Calculations on a MgScNi(001) slab [Cmcm] (9.4 Å thick layer) with HSEsol (remark: doubtful: it includes the strain energy of another functional's geometry) yield a specific surface energy of 1.41 J/m^2.

Calculations on the (100) surface of Ta2NbW2Mo4 [C2/m] (12.8 Å film) with r2SCAN meta-GGA yield a specific surface energy of 3.45 J/m^2.

With r2SCAN meta-GGA, we obtain for a Mg$_2$GaAl$_2$(001) slab [P2/m] (13.8 Å thick layer) a specific surface energy of 1.02 J/m^2.

With r2SCAN meta-GGA, we obtain for a Hf$_3$ZrBi$_2$As$_2$(11$\bar{2}$0) slab [P3m1] (9.8 Å thick layer) a specific surface energy of 1.38 J/m^2.

Calculations on an YIrSn(001) slab [Pnma] (8.0 Å thick layer) with HSE06 hybrid DFT (remark: doubtful: it includes the strain energy of another functional's geometry) yield a specific surface energy of 1.49 J/m^2.

With HISS+SOC, we obtain for a Nb$_3$Rh(110) slab [Fm$\bar{3}$m] (4.5 Å thick layer) (remark: doubtful: it includes the strain energy of another functional's geometry) a specific surface energy of 2.44 J/m^2.

With DFT (PBEsol), we obtain for a zinc monoselenide(010) slab [Pmmn] (12.3 Å thick layer) a specific surface energy of 0.22 J/m^2. As measured, ZnSe (F-43m) has a surface energy of 0.6 J/m² ((110) face, fracture energy, fracture experiments).

With BEEF-vdW, we obtain for a Zr$_3$Ir$_2$PdAl$_3$(10$\bar{1}$0) slab [P$\bar{6}$2m] (18.5 Å thick layer) (remark: doubtful: it includes the strain energy of another functional's geometry) a specific surface energy of 2.18 J/m^2.

With r2SCAN+SOC, we obtain for a BaCa$_2$Sn(001) slab [Cmcm] (13.5 Å thick layer) a specific surface energy of 0.62 J/m^2.

Calculations on a MgYAl$_4$(100) slab [Immm] (8.9 Å thick layer) with PET-OMAD-S (machine-learned potential) yield a specific surface energy of 1.07 J/m^2.

Calculations on the (100) surface of CaGa2SiN4 [I-42m] (9.8 Å film) with DFT (PBEsol) yield a specific surface energy of 2.21 J/m^2.

With HSE06 hybrid DFT, we obtain for a Na$_3$Ba$_3$AsSb$_2$(10$\bar{1}$0) slab [P$\bar{6}$2m] (14.4 Å thick layer) a specific surface energy of 0.59 J/m^2.

With DFT (PBEsol), we obtain for the (100) surface of La2ScGe2 [P4/mbm] (7.5 Å film) a specific surface energy of 1.35 J/m^2.

With SG4, we obtain for a Zr$_4$CoPd(101) slab [P4/mcc] (4.1 Å thick layer) (remark: doubtful: it includes the strain energy of another functional's geometry) a specific surface energy of 1.93 J/m^2.

Calculations on an Y$_3$Pd$_2$Zn(10$\bar{1}$0) slab [P$\bar{3}$m1] (12.8 Å thick layer) with HSE06 hybrid DFT (remark: doubtful: it includes the strain energy of another functional's geometry) yield a specific surface energy of 1.12 J/m^2.

With r2SCAN meta-GGA, we obtain for an Ag$_2$Cu$_4$Al(11$\bar{2}$0) slab [R3m] (4.1 Å thick layer) a specific surface energy of 1.34 J/m^2.

With HSE06 hybrid DFT, we obtain for a Sc$_3$Ru$_2$NiSn$_3$(10$\bar{1}$0) slab [P$\bar{6}$2m] (19.2 Å thick layer) (remark: doubtful: it includes the strain energy of another functional's geometry) a specific surface energy of 1.66 J/m^2.

With r2SCAN+SOC, we obtain for a TiMo$_8$(100) slab [C2/m] (12.0 Å thick layer) (remark: doubtful: it includes the strain energy of another functional's geometry) a specific surface energy of 3.24 J/m^2.

Calculations on a pyrite-type plumbic oxide(110) slab (7.6 Å thick layer) with SevenNet-0 (machine-learned potential) yield a specific surface energy of 0.76 J/m^2.

With PET-OMat-S (machine-learned potential), we obtain for a Ca$_2$Pd$_6$Sb$_3$(10$\bar{1}$0) slab [P$\bar{6}$2m] (6.6 Å thick layer) a specific surface energy of 0.69 J/m^2.

With r2SCAN meta-GGA, we obtain for a RuFeIr$_4$(110) slab [Pmmm] (8.7 Å thick layer) (remark: doubtful: it includes the strain energy of another functional's geometry) a specific surface energy of 2.36 J/m^2.

With rev-vdW-DF2, we obtain for a Pd$_4$Ag(110) slab [Immm] (9.0 Å thick layer) (remark: doubtful: it includes the strain energy of another functional's geometry) a specific surface energy of 1.55 J/m^2.

Calculations on the (110) surface of Mg2NF [I41/amd] (4.4 Å film) with HSE06 hybrid DFT yield a specific surface energy of 2.45 J/m^2.

Calculations on an YAl$_3$O$_6$(001) slab [C2/c] (10.2 Å thick layer) with DFT (PBEsol) yield a specific surface energy of 1.41 J/m^2.